When WIrTiAl in F-43m, no. 216 (keeping the NbIrTiAl lattice) is calculated with PBEsol, the net spin moment is 0.13 Bohr magnetons per atom. We ran HSE06 on MgHgZnCdTe4 in Cm, no. 8 (under biaxial strain of -1% in the (010) plane) and found that its volume is 33.0 A^3/atom. We ran SevenNet-l3i5 (machine-learned potential) on Ga2TaBiO8 in Cmmm, no. 65 (remark: without LO-TO splitting) and found that its highest optical phonon frequency at Γ is 755 1/cm. When CoSnCl5F in P1 (at 1 GPa) is calculated with PET-OMat-S (machine-learned potential), the volume is 21.8 A^3/atom. We ran PBEsol on InGa3As4 in Pmm2, no. 25 and found that its lowest zone-center optical phonon frequency (negative if imaginary) is 53.43 1/cm. We ran r²SCAN on Al4BP5 in I-4m2, no. 119 and found that its electron band mass is 0.38 m_0. When weberite-type La3TaO7 in Cmcm, no. 63 ([010] axis strained uniaxially by -3%) is calculated with PET-MAD-S 1.6+D3(BJ) (machine-learned potential), the volume is 14.5 A^3/atom. We ran r²SCAN on Mg7S2Se3Te2 in R3m, no. 160 (under biaxial strain of +1% in the (0001) plane) and found that its volume is 27.5 A^3/atom.